Simulation summary

A neutral C vacancy (next to 4 Si) in SnSi4C [Cm] (36-atom cell, from the pure elements) was studied in MS2 (remark: doubtful: it includes the strain energy of another functional's geometry), where its E_form equals 0.7 eV.